WInO$_{4}$ (P2$_{1}$/c, #14) | PBEsol | compression modulus: 182 GPa
K2Li2TiS4 (P1) | PBEsol | volume per atom: 23.4 Å3/atom